compound & space group & method & result \\
\hline
CrAs2F & P-1 & r2SCAN & net moment 0.0 μB per atom \\
AgSbS2 & Pnma & r2SCAN+rVV10 & mean phonon frequency 157 cm-1; Debye temperature of the mean phonon frequency 301 K; widest phonon gap 0 cm-1; zero point energy 29.1 meV/atom; isochoric specific heat at 298 K 0.319 J/(g K) \\